crystal & symmetry & case & theory & CBM depth below vacuum [eV] \\
\hline
tetragonal Ag$_{2}$HgSnS$_{4}$ (101) & I-42m, tetragonal & a half-occupied layer of Hg termination above S, from the bulk band edges & HSE06 & 5.08 \\
BiMg2O2(PO4) & Cmcm & (010) surface, ending in half a plane of O over BiMg2, from the bulk band edges & r²SCAN & 0.88 \\
Sr2GaAsSe5 & Cmc21 & (010) surface, ending in AsSe over Se, from the bulk band edges & r²SCAN+rVV10 & 4.47 \\
orthorhombic La$_{5}$Si$_{3}$N$_{9}$ (110) & Cmce, orthorhombic & a half-occupied layer of La$_{4}$N$_{4}$ termination above La, from the bulk band edges & r²SCAN & 0.32 \\